{"compound": "BaPbZrSnO6", "space_group": "Pmm2", "method": "LDA", "average nearest-neighbor distance around Ba (CN = 4) [Å]": 2.848}
{"compound": "BaPbTiSnO₆", "space_group": "Imm2", "method": "PBE", "average nearest-neighbor distance around Ba (CN = 4) [Å]": 2.752}